r2SCAN+rVV10 predicts that orthorhombic ordered CdSe0.25S0.75 [Pmn21] has an effective electron mass mn* in the direction of lowest mass of 0.14 mₑ, an effective electron mass mn* in the direction of largest mass of 0.15 mₑ, a splitting between the lowest and next conduction bands at the conduction band minimum of 1.58 eV, a minimum CB to CB+1 separation ΔE_min around the CBM of 1.49 eV, a splitting between the spin-up and spin-down conduction band minima of 0.00 eV and a lowest hole effective mass in any crystal direction of 1.04 mₑ.

r²SCAN predicts that B4C [Cm] has an effective electron mass mn* in the direction of lowest mass of 0.45 mₑ, an effective electron mass mn* in the direction of largest mass of 1.28 mₑ, a splitting between the lowest and next conduction bands at the conduction band minimum of 0.98 eV, a minimum CB to CB+1 separation ΔE_min around the CBM of 0.38 eV, a splitting between the spin-up and spin-down conduction band minima of 0.00 eV and a lowest hole effective mass in any crystal direction of 0.37 mₑ.

r²SCAN gives tetragonal BeZn3Se4 [I-42m] an effective electron mass mn* in the direction of lowest mass of 0.17 mₑ, an effective electron mass mn* in the direction of largest mass of 0.18 mₑ, a splitting between the lowest and next conduction bands at the conduction band minimum of 0.80 eV, a minimum CB to CB+1 separation ΔE_min around the CBM of 0.73 eV, a splitting between the spin-up and spin-down conduction band minima of 0.00 eV and a lowest hole effective mass in any crystal direction of 0.64 mₑ.

r2SCAN+rVV10 gives tetragonal Ga2MgSiN4 [I-42m] an effective electron mass mn* in the direction of lowest mass of 0.27 mₑ, an effective electron mass mn* in the direction of largest mass of 0.32 mₑ, a splitting between the lowest and next conduction bands at the conduction band minimum of 0.54 eV, a minimum CB to CB+1 separation ΔE_min around the CBM of 0.51 eV, a splitting between the spin-up and spin-down conduction band minima of 0.00 eV and a lowest hole effective mass in any crystal direction of 0.82 mₑ.

r²SCAN predicts that triclinic Ag8Ge4TeSe4S7 [P1] has an effective electron mass mn* in the direction of lowest mass of 0.12 mₑ, an effective electron mass mn* in the direction of largest mass of 0.21 mₑ, a splitting between the lowest and next conduction bands at the conduction band minimum of 0.89 eV, a minimum CB to CB+1 separation ΔE_min around the CBM of 0.77 eV, a splitting between the spin-up and spin-down conduction band minima of 0.00 eV and a lowest hole effective mass in any crystal direction of 1.03 mₑ.

r2SCAN+rVV10 predicts that monoclinic SnAu2CdTe2Se2 [C2] has an effective electron mass mn* in the direction of lowest mass of 0.40 mₑ, an effective electron mass mn* in the direction of largest mass of 1.47 mₑ, a splitting between the lowest and next conduction bands at the conduction band minimum of 1.03 eV, a minimum CB to CB+1 separation ΔE_min around the CBM of 0.87 eV, a splitting between the spin-up and spin-down conduction band minima of 0.00 eV and a lowest hole effective mass in any crystal direction of 0.43 mₑ.

r²SCAN gives α-PbO2-type germanium oxide an effective electron mass mn* in the direction of lowest mass of 0.24 mₑ, an effective electron mass mn* in the direction of largest mass of 0.26 mₑ, a splitting between the lowest and next conduction bands at the conduction band minimum of 3.95 eV, a minimum CB to CB+1 separation ΔE_min around the CBM of 3.84 eV, a splitting between the spin-up and spin-down conduction band minima of 0.00 eV and a lowest hole effective mass in any crystal direction of 0.92 mₑ.

r²SCAN gives triclinic SnZn8Cd3Te12 [P1] an effective electron mass mn* in the direction of lowest mass of 0.13 mₑ, an effective electron mass mn* in the direction of largest mass of 0.22 mₑ, a splitting between the lowest and next conduction bands at the conduction band minimum of 0.70 eV, a minimum CB to CB+1 separation ΔE_min around the CBM of 0.59 eV, a splitting between the spin-up and spin-down conduction band minima of 0.00 eV and a lowest hole effective mass in any crystal direction of 0.23 mₑ.

r2SCAN+U predicts that triclinic SnNi16Si15O48 [P1] has an effective electron mass mn* in the direction of lowest mass of 48.28 mₑ, a splitting between the lowest and next conduction bands at the conduction band minimum of 0.06 eV, a minimum CB to CB+1 separation ΔE_min around the CBM of 0.02 eV, a splitting between the spin-up and spin-down conduction band minima of 0.01 eV, a lowest hole effective mass in any crystal direction of 4.83 mₑ and a splitting between the top two valence bands at the VBM of 0.16 eV.

r²SCAN predicts that monoclinic GaInAg2Te2Se2 [C2] has an effective electron mass mn* in the direction of lowest mass of 0.09 mₑ, an effective electron mass mn* in the direction of largest mass of 0.10 mₑ, a splitting between the lowest and next conduction bands at the conduction band minimum of 2.02 eV, a minimum CB to CB+1 separation ΔE_min around the CBM of 1.92 eV, a splitting between the spin-up and spin-down conduction band minima of 0.00 eV and a lowest hole effective mass in any crystal direction of 0.65 mₑ.

r2SCAN+rVV10 gives tetragonal GaCd2CuTe4 [I-42m] an effective electron mass mn* in the direction of lowest mass of 0.09 mₑ, an effective electron mass mn* in the direction of largest mass of 0.11 mₑ, a splitting between the lowest and next conduction bands at the conduction band minimum of 1.50 eV, a minimum CB to CB+1 separation ΔE_min around the CBM of 1.38 eV, a splitting between the spin-up and spin-down conduction band minima of 0.00 eV and a lowest hole effective mass in any crystal direction of 0.61 mₑ.

r2SCAN+U predicts that tetragonal MoSc2O6 [P42/mnm] has an effective electron mass mn* in the direction of lowest mass of 1.47 mₑ, an effective electron mass mn* in the direction of largest mass of 4.77 mₑ, a splitting between the lowest and next conduction bands at the conduction band minimum of 0.13 eV, a minimum CB to CB+1 separation ΔE_min around the CBM of 0.12 eV, a splitting between the spin-up and spin-down conduction band minima of 0.00 eV and a lowest hole effective mass in any crystal direction of 2.02 mₑ.